Simulation summary

Task: estimate the r2SCAN+rVV10 result for a shorted capacitor of wurtzite Al0.67Sc0.33N (0001) between Pt(111) electrodes (8 cation planes thick, ordered alloy with zigzag chains of the rarer cation, fcc Pt strained to fit the film, abrupt single-domain model, polarized from bottom to top, with one added N atom in the layer of cation plane 7 from the bottom, one per 55 Å², neutral cell, planes counted from the interface that the polarization points away from) (remark: not checked against measurements).
Answer: out-of-plane polar off-centering of cations relative to anions in cation plane 7 0.63 Å and out-of-plane polar off-centering of cations relative to anions in cation plane 8 0.52 Å

Task: estimate the r2SCAN+rVV10 result for the V(001)/P4mm-BaTiO3(001)/V(001) junction in short circuit (17 cation planes thick, ending in BaO, bcc V strained to fit the film, started as one domain, polarity named as it started, planes counted from the interface that the polarization points away from) (remark: not checked against measurements; the electrode is strained by up to 5.9%; the film split into two opposed domains, so its polarization and field are only means).
Answer: out-of-plane polar off-centering of cations relative to anions in cation plane 7 0.09 Å, out-of-plane polar off-centering of cations relative to anions in cation plane 8 0.07 Å, out-of-plane polar off-centering of cations relative to anions in cation plane 9 0.03 Å, out-of-plane polar off-centering of cations relative to anions in cation plane 10 -0.01 Å, out-of-plane polar off-centering of cations relative to anions in cation plane 11 -0.05 Å and out-of-plane polar off-centering of cations relative to anions in cation plane 12 -0.10 Å